| Crystal | Space group | Functional | Absorption of a small sphere in water (400 to 700 nm) [μm²/μm³] | Absorption of a small sphere in water (700 to 1350 nm) [μm²/μm³] |
|---|---|---|---|---|
| Zr₂Rh₂Ge | C2/c, no. 15 | DFT-r2SCAN | 13 | 4.3 |
| LaPtInGa₂ | P4/nmm, no. 129 | DFT-r2SCAN | 15 | 5.0 |
| YNi₂As₂ | I4/mmm, no. 139 | DFT-r2SCAN | 19 | 5.8 |
| Ti₄RhCu | P4/mmm, no. 123 | DFT-r2SCAN | 14 | 4.1 |
| ScZn3 | Pnma | DFT-r2SCAN | 17 | 4.7 |
| Hf2ZrSi | Cmcm | DFT-r2SCAN | 16 | 4.5 |
| Hf₂Zn₃ | Cmcm, no. 63 | DFT-r2SCAN | 19 | 7.3 |
| Sc₂FeCu | Fm-3m, no. 225 | DFT-r2SCAN | 22 | 4.4 |
| NbRhAl | P63/mmc | DFT-r2SCAN | 10 | 3.5 |
| SrCu₂P₄ | Fddd, no. 70 | DFT-r2SCAN | 8.2 | 2.9 |
| LaY₃Ag₄ | P4/mmm, no. 123 | DFT-r2SCAN | 29 | 7.6 |
| Sc4IrPt3 | Pmmm | DFT-r2SCAN | 30 | 5.1 |